* NaBa3TaO6 (R-3c): r2SCAN vibrational Helmholtz energy A_vib at 50 K 48 meV atom⁻¹, vibrational Helmholtz energy A_vib at 100 K 45 meV atom⁻¹, vibrational Helmholtz energy A_vib at 200 K 30 meV atom⁻¹, vibrational Helmholtz energy A_vib at 298 K 7 meV atom⁻¹, vibrational Helmholtz energy A_vib at 600 K -104 meV atom⁻¹, vibrational Helmholtz energy A_vib at 1000 K -310 meV atom⁻¹
* La3Si2O8Cl (No. 15), for T = 600 K: r2SCAN a-axis lattice thermal conductivity of a single 100 nm grain 0.97 W/(m K), intragranular κ_lat along the b axis (grain size 100 nm) 0.91 W/(m K), lattice thermal conductivity κ_L of an individual 100 nm crystallite along the c axis 1.2 W/(m K)